CaAuAl [#62], neutral antisite Au on the Ca sublattice, 24-atom supercell, referenced to the pure elements by GGA-PBEsol → defect formation enthalpy ΔH_f 1.4 eV
ZnSn4 [#15], neutral Ar interstitial, tin-rich, 30 atoms/cell by r²SCAN (remark: doubtful: it includes the strain energy of another functional's geometry) → defect formation enthalpy ΔH_f 2.3 eV
ZrFe4P2 [#136], neutral antisite Fe on the Zr sublattice, 28-atom supercell, referenced to the pure elements by HSE (remark: doubtful: it includes the strain energy of another functional's geometry) → defect formation enthalpy ΔH_f 3.3 eV
Ba4Au5Ge3 [#8], neutral Ge vacancy (next to 3 Au and 1 Ge), 36-atom supercell, referenced to the pure elements by WC (remark: doubtful: it includes the strain energy of another functional's geometry) → defect formation enthalpy ΔH_f 1.6 eV
In2Al4N5As [#156], neutral interstitial Al, 48-atom supercell, referenced to the pure elements by PET-OMat-S (machine-learned potential) → defect formation enthalpy ΔH_f 3.1 eV
YMn4Al8 [I4/mmm], neutral Mn vacancy, 26-atom cell, from the pure elements by GGA-PBEsol → defect formation enthalpy ΔH_f 1.9 eV
Mg2Ni3In [#194], neutral Ni vacancy, 36-atom supercell, referenced to the pure elements by GGA-PBEsol → defect formation enthalpy ΔH_f 1.1 eV
CaAg2TeSe4 [#74], neutral antisite Te on the Ca sublattice, 32-atom supercell, referenced to the pure elements by DFT-LDA (remark: doubtful: it includes the strain energy of another functional's geometry) → defect formation enthalpy ΔH_f 3.5 eV